First-principles data

Calculations on a (11-20) slab of KMnSbI6 (space group P312) (thickness t = 3.8 Å) with r2SCAN+rVV10 (remark: doubtful: it includes the strain energy of another functional's geometry) yield a surface energy σ of 0.18 J/m^2.

With MEAM (force field), we obtain for a (11-20) slab of Mn3Fe5 (space group R-3m) (thickness t = 4.8 Å) a surface energy σ of 2.00 J/m^2.

Calculations on a thin (001)-oriented layer of Sc2N (approximately 7 Å thick, with Ti on the outermost Sc sites) with DFT-PBEsol yield a density of states N(E) averaged over approximately EF ± 0.2 eV of 1.052 states/eV per atom, a spin polarization ratio near the Fermi energy of -2.43 % and a max. atomic spin moment ms of 0.365 Bohr magnetons.

Calculations on LaIrO5 (space group C2/c) with SevenNet-l3i5 (machine-learned potential) yield a G_Hill of 37.20 GPa, a Young's modulus (Voigt–Reuss–Hill average) of 100.5 GPa and a Poisson's ratio (Voigt–Reuss–Hill average) of 0.351.

With hybrid DFT (HSE06), we obtain for a gallium dopant on a silicon site (GaSi) in ZrCo3Si2 (space group P6/mmm) (substituted fraction x = 1/12) an energy of substitution of 1.33 eV.

With DFT (LDA), we obtain for an indium dopant on a silicon site (InSi) in Rh5Ge2Si (space group Pbam) (substituted fraction x = 1/4) a density of states N(E) averaged over approximately EF ± 0.4 eV of 0.541 states/eV per atom.

With DFT (r2SCAN), we obtain for Mn substituting for V in HfVGa (space group I4/mmm) (1 in 10) a lattice parameter along the a axis of 3.689 angstrom, a cell length c of 14.59 angstrom, an average nearest-neighbor distance at the 8-coordinate dopant site of 2.552 angstrom and a relative variation of the volume per atom of -0.808 %.

Calculations on WFe2Al (space group P4/mmm) with DFT (LDA) yield a density of states N(E) averaged over approximately EF ± 0.4 eV of 0.894 states/eV per atom.

Calculations on the (110) surface of AuInSn (space group F-43m) (4.7 Å film) with r2SCAN+SOC yield a work function of 4.34 eV.

Calculations on an ultrathin sheet of CuV2F12 (space group P-1) (1-layer slab) with DFT (LDA) yield a max. atomic spin moment ms of 0.660 Bohr magnetons.

Calculations on the neutral aluminum self-interstitial (Al_i) in La2ScAlO6 (space group R3) (cell size N_atoms = 30) with hybrid DFT (HSE06) yield a computed maximum gap around the Fermi energy of 2.184 eV and a computed gap between the highest occupied and lowest unoccupied levels of 0.000 eV.

Calculations on a sodium dopant on a tin site (NaSn) in Ca2SnO4 (space group Pbam) (substituted fraction x = 1/4) with DFT (r2SCAN) yield a net spin magnetization integrated over the cell of 3 Bohr magnetons.

Calculations on the (11-20) surface of HgZn3S3Te (space group P3m1) (4.0 Å film) with EV93 yield a conduction band minimum below the vacuum level of 3.04 eV.

With DFT (r2SCAN), we obtain for CrIr2Rh (space group Ama2) a net magnetization of 0.31 μB per atom.

Calculations on an yttrium dopant on a gadolinium site (Y_Gd) in GdVO4 (space group I4_1/amd) (substituted fraction x = 1/6) with DFT-PBEsol yield a lattice parameter along the a axis of 7.175 angstrom, a cell length c of 6.283 angstrom, an average nearest-neighbor distance at the 8-coordinate dopant site of 2.365 angstrom and a relative variation of the volume per atom of -0.496 %.

With TM, we obtain for stibnite Sb2S3 (remark: doubtful: it includes the strain energy of another functional's geometry) a heat of formation of -0.37 eV per atom. Experimentally, Sb2S3 (Pnma) has a formation enthalpy of -141.8 kJ/mol (298 K).

Calculations on the (10-11) surface of Co2PtNi2 (space group R-3m) (6.7 Å film) with DFT-PBEsol yield a computed E_gap of 0.00 eV.

Calculations on Ti3FeRu5Si3 (space group Imm2) with DFT (r2SCAN) yield a Debye temperature from elastic constants of 592.2 K.

Calculations on a tungsten dopant on an arsenic site (WAs) in H6AsNO4 (space group I-42d) (substituted fraction x = 1/4) with DFT (LDA) (remark: doubtful: the cell's symmetry or starting geometry may have kept it from a lower structure) yield a max. atomic spin moment ms of 0.001 Bohr magnetons.

Calculations on the (11-20) surface of Pd3Ge4 (space group R-3m) (9.8 Å film) with hybrid DFT (HSE06) yield a computed E_gap of 0.00 eV.

With rev-vdW-DF2, we obtain for Ge2SnClF7 (space group Cm) a computed E_gap of 3.11 eV.

Calculations on a thin (001)-oriented layer of PaCl4 (approximately 8 Å thick, with I on the outermost Cl sites) with DFT (r2SCAN) yield a conduction band minimum below the vacuum level of 4.78 eV.

Calculations on a strontium dopant on a calcium site (SrCa) (8-fold site) in Ca3Ir2Si4 (space group C2/m) (substituted fraction x = 1/9) with hybrid DFT (HSE06) yield an energy of substitution of 0.03 eV.

With DFT-PBEsol, we obtain for Pb substituting for Si in CaCu6Si2 (space group P4/mmm) (1 in 8) a density of states N(E) averaged over approximately EF ± 0.4 eV of 0.304 states/eV per atom.

Calculations on a (110) slab of Sc6S5 (space group C2/m) (thickness t = 15.5 Å) with hybrid DFT (HSE06) yield a work function of 2.92 eV.

Calculations on SnGe2SiS8 (space group P-4) with AM05 (remark: doubtful: it includes the strain energy of another functional's geometry) yield a heat of formation of -0.36 eV per atom.

Calculations on a neutral arsenic vacancy (VAs) (next to 4 As, 4 Nb and 1 Ti) in TiNbSi2As2 (space group P4mm) (cell size N_atoms = 24) with PBEsol+SOC yield a density of states N(E) averaged over approximately EF ± 0.4 eV of 0.407 states/eV per atom.

Calculations on Ti4CuTe8 (space group F-43m) with vdW-DF-C09 (remark: doubtful: it includes the strain energy of another functional's geometry) yield a heat of formation of -0.58 eV per atom.

With DFT (LDA), we obtain for the (100) surface of CdHgS2 (space group P-4m2) (10.4 Å film) an ionization potential of 5.78 eV.

Calculations on the (001) surface of Mo2As3 (space group P21/m) (8.6 Å film) with DFT (r2SCAN) yield a surface energy σ of 1.37 J/m^2.

With hybrid DFT (HSE06), we obtain for a (11-20) slab of Ti4AuGaC2 (space group P-6m2) (thickness t = 6.1 Å) a computed E_gap of 0.00 eV.

With DFT-PBEsol, we obtain for neutral aluminum on the iron site (AlFe) in TbFe4Al8 (space group I4/mmm) (26-atom supercell, referenced to the pure elements) a defect formation enthalpy ΔHf of 0.65 eV.